Simulation summary

formula	system	theory	remark	adsorption energy of the reactant before it reacts (negative values mean binding) [eV]	energy change on going from the separated reactants to the product [eV]
clean Si(001)-(2×1) with a subsurface Ge atom under the reaction site	reaction GeH4(g) → GeH3* + H* (dissociative adsorption) at the two atoms of one dimer (bare Si and bare Si), in-plane supercell area 2.36 nm²	RPBE//r2SCAN+rVV10	not checked against measurements	-0.05	-1.81